DFT results

Formula; Space group; System; Theory; ²⁷Al quadrupolar coupling constant [MHz]; ∫(ρ↑ − ρ↓) dV over the atom's Voronoi cell [electrons]
wurtzite AlN; P63mc; Os on Al's site, charge 0, spin 1/2, about Cs symmetry, nucleus: Al with 4 N at 1.89 to 1.92 Å, 3.3 Å from the atom with the most spin, mean of 2 alike; r2SCAN on HSE06 geometries; 3.26; 0.003